At the PBEsol level, the (101) face of HfNb2Sn (P4_2/mmc, tetragonal) shows a surface formation energy of 1.94 J m⁻².
At the r2SCAN+rVV10 level, the (001) face of Hf2Sb3 (P4/nmm, tetragonal) shows a surface formation energy of 0.82 J m⁻².
According to r2SCAN, the (331) face of half-Heusler ScPdBi (remark: may be polar) has a surface formation energy of 1.27 J m⁻².
According to r2SCAN+rVV10, the (001) face of CsNaY3(O2)F9 (Amm2, orthorhombic) has a surface formation energy of 0.55 J m⁻².
At the r2SCAN+rVV10 level, the (001) surface of GeIrSe (Pbca) shows a surface formation energy of 1.05 J m⁻².
According to r2SCAN, the (100) surface of BeSiS3 (P42/mcm) has a surface formation energy of 0.36 J m⁻².
At the r2SCAN level, the (001) surface of SrTa2O6 (Pnma) (remark: perhaps lowered by a distortion) shows a surface formation energy of 0.98 J m⁻².
According to r2SCAN+U, the (011) face of SrLaMnNbO6 (Pc, monoclinic) (remark: may be polar) has a surface formation energy of 1.23 J m⁻².
At the r2SCAN level, the (100) face of ScMgRhSn (F-43m, cubic) (remark: may be polar) shows a surface formation energy of 1.17 J m⁻².
According to r2SCAN+rVV10, the (010) face of MoI3 (Pmmn, orthorhombic) has a surface formation energy of 0.13 J m⁻².
At the r2SCAN level, the (100) face of RhGa6 (Ccce, orthorhombic) shows a surface formation energy of 0.65 J m⁻².
According to r2SCAN, the (331) face of Mg9Ag6Sb8 (F-43m, cubic) has a surface formation energy of 0.45 J m⁻².
At the r2SCAN+rVV10 level, the (331) face of Cs2NdIO6 (Fm-3m, cubic) shows a surface formation energy of 1.18 J m⁻².
According to r2SCAN, the (111) surface of Th3PoO8 (Pm-3m) has a surface formation energy of 0.88 J m⁻².
According to r2SCAN, the (100) face of Sc2Si3 (Fdd2, orthorhombic) has a surface formation energy of 1.14 J m⁻².
According to r2SCAN, the (010) surface of ZnSnO2 (Pca21) has a surface formation energy of 0.07 J m⁻².
According to r2SCAN+rVV10, the (101) face of Sb2Se2S (Pnma, orthorhombic) has a surface formation energy of 0.25 J m⁻².
According to r2SCAN, the (110) face of GaTi3Ge3TaO16 (Cmmm, orthorhombic) has a surface formation energy of 1.02 J m⁻².
According to r2SCAN, the (11-21) surface of Nb19Ge5 (P-3) has a surface formation energy of 2.28 J m⁻².
At the PBEsol level, the (11-20) face of ScHfNb4 (P-3m1, trigonal) shows a surface formation energy of 2.01 J m⁻².
At the r2SCAN level, the (120) surface of Cu2ZnBSe3Br (Pmn21) shows a surface formation energy of 0.22 J m⁻².
At the r2SCAN+rVV10 level, the (001) surface of Ag2HgSiSe3S (Cm) (remark: may be polar) shows a surface formation energy of 0.83 J m⁻².
According to r2SCAN+rVV10, the (321) face of RbKZn3Te4 (Ima2, orthorhombic) has a surface formation energy of 0.32 J m⁻².
According to r2SCAN, the (10-12) face of LaNiP (P6_3/mmc, hexagonal) (spin polarisation off) has a surface formation energy of 1.13 J m⁻².
At the r2SCAN level, the (100) face of Ag3SbTe4 (I-42m, tetragonal) (remark: perhaps lowered by a distortion) shows a surface formation energy of 0.22 J m⁻².
At the r2SCAN level, the (11-1) surface of NaSrCaGeN3 (C2/m) shows a surface formation energy of 0.85 J m⁻².
According to r2SCAN, the (110) surface of KBa2SiO4F (I4/mcm) has a surface formation energy of 0.71 J m⁻².
At the r2SCAN level, the (012) face of GdAuTi2O6 (Pmc2_1, orthorhombic) shows a surface formation energy of 1.00 J m⁻².
According to r2SCAN, the (001) face of Cs2SnO3 (C2/m, monoclinic) has a surface formation energy of 0.25 J m⁻².
According to r2SCAN, the (011) surface of BiTa3O9 (Pc) has a surface formation energy of 0.97 J m⁻².
According to PBEsol, the (01-15) face of Zr3B4N (R-3m, rhombohedral) has a surface formation energy of 2.86 J m⁻².
At the PBEsol level, the (211) face of Nb6AlSn (Pm-3, cubic) shows a surface formation energy of 2.14 J m⁻².